Simulation summary

| formula | symmetry | case | theory | remark | result |
|---|---|---|---|---|---|
| SnSSe | C2/m | sheet, 3 layers | PBE+D3 | - | ionization energy 6.13 eV |
| infinite-layer CaCuO2 | - | neutral point defect Ca_Cu, 32-atom cell, from the pure elements | optB88-vdW | doubtful: it includes the strain energy of another functional's geometry | E_form -2.47 eV |